NbAl3 (I4/mmm, no. 139), S interstitial (S_i), P_S2 = 1 bar, solid solution only, compounds not considered / r²SCAN (remark: not checked against measurements) / log10 of the sulfur solubility (atoms per host atom) at 100 °C -49.8 / log10 of the sulfur solubility (atoms per host atom) at 400 °C -29.9 / log10 of the sulfur solubility (atoms per host atom) at 800 °C -20.7
Co (Fm-3m, no. 225), vacancy-trapped sulfur, ferromagnetic, equilibrium vacancy concentration, p(S2) = 1 bar, assuming no compound formation / RPBE (remark: not checked against measurements; it has a very soft mode at the vacancy, so its vibrations are rough) / log10 of the sulfur solubility (atoms per host atom) at 100 °C -9.1 / log10 of the sulfur solubility (atoms per host atom) at 400 °C -6.2 / log10 of the sulfur solubility (atoms per host atom) at 800 °C -4.8
Al (Fm-3m), interstitial S, under 1 bar of S2, if no compound forms / RPBE on rescaled r2SCAN geometries (remark: not checked against measurements) / log10 of the sulfur solubility (atoms per host atom) at 100 °C -23.6 / log10 of the sulfur solubility (atoms per host atom) at 400 °C -15.2 / log10 of the sulfur solubility (atoms per host atom) at 800 °C -11.2